First-principles data

Task: estimate the HSE12 result for Ca substituting for Sr in SrNiCuGa (R3m) (1 in 8).
Answer: density of states N(E) averaged over approximately EF ± 0.4 eV 0.370 states/eV per atom

Task: estimate the optPBE-vdW result for Ti3Mo3Al2 (R32).
Answer: density of states N(E) averaged over approximately EF ± 0.4 eV 1.111 states/eV per atom

Task: estimate the PBEsol result for Ta2InSe2S2 (Cm).
Answer: density of states N(E) averaged over approximately EF ± 0.4 eV 0.388 states/eV per atom

Task: estimate the r2SCAN result for a neutral Ti vacancy (VTi) in Ti2MoPd (Fm-3m) (32-atom cell).
Answer: density of states N(E) averaged over approximately EF ± 0.4 eV 0.641 states/eV per atom